BLYP gives α-trisilicon tetranitride (space group P31c, trigonal) a CBM effective mass of 0.70 m0. When Si3N4 (amorphous) is measured, the electron mass is 0.5 m_e (film, approximate value). PET-OMat-S (machine-learned potential) predicts that a 2D form of ordered In$_2$S$_{0.5}$Se$_{2.5}$ has a formation energy per atom of -0.49 eV atom⁻¹. PBE+D3(BJ) gives rhombohedral elemental antimony (space group R$\bar{3}$m, rhombohedral) (at 1.5 gigapascals) a computed band-gap energy of 0.00 eV. Experimentally, Sb (amorphous) at ambient pressure has a band gap of 0.1 eV. WC predicts that ordered Ga$_{0.75}$Al$_{0.25}$P (space group P3m1, trigonal) (+2% axial strain along [0001] at fixed cross-section) has a computed band-gap energy of 1.33 eV. PET-OMat-S (machine-learned potential) gives La2CoIn5Ga5 (space group I-4m2) (+0.5% biaxial strain in the (100) plane) a volume of 24.0 Å^3/atom. DFT-PBEsol gives Li$_2$F (space group P$\bar{3}$m1, trigonal) (+1.6% axial strain along [11$\bar{2}$0] at fixed cross-section) (remark: doubtful) a near-Fermi-level density of states (DOS, window half-width ≈ 0.2 eV) of 0.137 states/eV per atom. r2SCAN+D3(BJ) predicts that TaNbSe$_2$Te$_2$ (space group P3m1, trigonal) has a crystallographic density D$_x$ of 7.688 g/cc, an avg. NN distance r$_{NN}$ of 2.661 Å, a unit-cell parameter a of 3.571 Å, a lattice parameter c of 13.44 Å and a Nb-site bond length averaged over the 6 nearest neighbours of 2.697 Å. DFT-PBEsol gives Ag$_6$SiWO$_8$ (space group R3, rhombohedral) a computed E$_g$ (direct) of 0.746 eV. SCAN gives GaB$_7$P$_8$ (space group Pmm2, orthorhombic) (remark: doubtful: it includes the strain energy of another functional's geometry) a formation energy per atom of 0.06 eV atom⁻¹. DFT-PBEsol gives Nb$_6$CoCu (space group Pm$\bar{3}$, cubic) (+0.8% uniaxial strain parallel to [001]) a near-Fermi-level density of states (DOS, window half-width ≈ 0.2 eV) of 0.955 states/eV per atom, a strain energy per atom of 0.973 meV per atom and a uniaxial tensile stress (negative in compression) of 2.614 GPa. r2SCAN+rVV10 gives TiWAl$_2$Co$_2$ (space group Pm, monoclinic) (remark: doubtful: it includes the strain energy of another functional's geometry) an E − E(Imm2 ordering) of 23.52 meV per atom. DFT-PBE gives GaAlAsSb (space group P3m1, trigonal) (-1.6% uniaxial strain parallel to [0001]) a unit-cell parameter a of 4.223 Å, a lattice parameter c of 6.839 Å, a crystallographic density D$_x$ of 4.613 g/cc, an avg. NN distance r$_{NN}$ of 2.533 Å, a d$_{min}$(Sb–first shell) of 2.622 Å and a longest Sb bond length in the first coordination shell of 2.677 Å. r2SCAN+D3(BJ) predicts that AuCu$_2$Sn$_3$ (space group Cm, monoclinic) ((001) biaxial strain, ε = -1.5%) has a volume of 19.4 Å^3/atom. CHGNet 0.3.0 (machine-learned potential) gives HfTiGe$_2$Si$_2$ (space group F222, orthorhombic) ((010) biaxial strain, ε = -1.6%) a strain energy per atom of 4.365 meV per atom and a ⟨σ$_∥$⟩ (tension positive) of -2.544 GPa. DFT-PBE predicts that Cu$_6$AuSn (space group P4/mmm, tetragonal) has a volume of 14.2 Å^3/atom. DFT-PBEsol predicts that MnFe$_7$B$_4$ (space group Cmm2, orthorhombic) ((001) biaxial strain, ε = +2.4%) (remark: doubtful) has a longest Mn bond length in the first coordination shell of 2.694 Å.